Calculated properties

r²SCAN+rVV10 gives the (100) surface of rutile (P42/mnm) GeO2 (Δμ(H2O) of -1.0 eV w.r.t. an isolated water molecule at 0 K, minimum-energy termination located) (remark: not checked against measurements) a water coverage of 5.9 H2O per nm².